DFT results

Crystal & Symmetry & Functional & Result \\
\hline
SrIrIn & Pnma & DFT-r2SCAN & Re ε_r at 633 nm wavelength -2.2; optical dielectric constant (imaginary part, 633 nm) 23 \\
NiAsF & P2_1 & DFT-r2SCAN & formation energy -0.92 eV atom⁻¹ \\